Calculated properties

Crystal  Symmetry  Theory  Remark  Result
cubic TiC(100) on top of hexagonal Ru(10-10), coincidence cell 2  -  r2SCAN+rVV10  -  work of separation W_sep 3.91 J/m2; shortest interatomic distance across the interface 2.12 Å; contact potential difference Φ(film) − Φ(substrate) -0.252 eV
MgTi4N5 (magnesium titanium nitride)  I4/m  r²SCAN  -  ρ 5.00 g/cc; energy relative to the most stable decomposition products -2 meV/atom; cohesive energy (E_coh) 6.25 eV per atom; density of states at the Fermi level 0.26 per eV per atom
orthorhombic Ge2ON2(110) on top of cubic BaF2(111)  -  r2SCAN+rVV10  -  work of separation W_sep 1.09 J/m2; shortest interatomic distance across the interface 1.81 Å; interface dipole potential step ΔV 2.15 eV
cubic TaC(100) on top of cubic HfN(100)  -  r2SCAN+rVV10  -  work of separation W_sep 3.95 J/m2; shortest interatomic distance across the interface 2.20 Å; contact potential difference Φ(film) − Φ(substrate) 1.47 eV
P-4m2 AlGaAs2(100) [zincblende (110)] on Ibam Na3AgO2(112)  -  r2SCAN+rVV10  -  work of separation W_sep 1.52 J/m2; shortest interatomic distance across the interface 1.74 Å; interface dipole potential step ΔV 2.41 eV
rhombohedral CaCO3(10-11) on top of α-CdP2(110), coincidence cell 2  -  r2SCAN+rVV10 with HSE06 band edges  -  VBM of the film relative to the substrate -2.99 eV; CBM of the film relative to the substrate 2.03 eV
P63/mmc Zr(0001) on Fd-3m ZrW2(111)  -  r2SCAN+rVV10  -  work of separation W_sep 6.20 J/m2; shortest interatomic distance across the interface 2.92 Å; contact potential difference Φ(film) − Φ(substrate) -0.753 eV
PtSe2 monolayer contacted by Sb(0001)  -  r2SCAN+rVV10  -  unrelaxed work of adhesion 0.282 J/m2; interfacial spacing 3.23 Å; contact work function 4.15 eV; ΔE_vac on adding the sheet 0.385 eV
orthorhombic Ir2Si(001) on top of orthorhombic In4Se3(100), coincidence cell 2  -  r2SCAN+rVV10  this method failed a lab check: work of separation  work of separation W_sep 1.96 J/m2
bcc Li(100) on top of hexagonal AlB2(0001), coincidence cell 4  -  r2SCAN+rVV10  -  work of separation W_sep 3.49 J/m2; shortest interatomic distance across the interface 2.31 Å; contact potential difference Φ(film) − Φ(substrate) -2.93 eV
I4/mmm Ba2ZrO4(001) on Fm-3m SnTe(100)  -  r2SCAN+rVV10 with HSE06 band edges  -  VBM of the film relative to the substrate -2.37 eV; CBM of the film relative to the substrate 1.98 eV
orthorhombic RuP2(001) contacted by fcc Au(111)  -  r2SCAN+rVV10 with HSE06 band edges  this method failed a lab check: a barrier's change between two metals on one substrate  n-type barrier height 0.539 eV; p-type barrier height 0.507 eV
cubic MgAg(100) on top of cubic CaO(100)  -  r2SCAN+rVV10  -  shortest interatomic distance across the interface 2.13 Å; interface dipole potential step ΔV 3.04 eV
tetragonal MgF2(100) on top of tetragonal PrSF(001)  -  r2SCAN+rVV10  -  work of separation W_sep 0.498 J/m2; shortest interatomic distance across the interface 2.38 Å; interface dipole potential step ΔV -0.0417 eV
Ga4SiO8  C2/m  r²SCAN  -  bulk modulus K 186 GPa
CrB-type vanadium monoboride  Cmcm  r2SCAN+rVV10, for its lowest face  -  surface energy γ 3.81 J/m2; work function 4.73 eV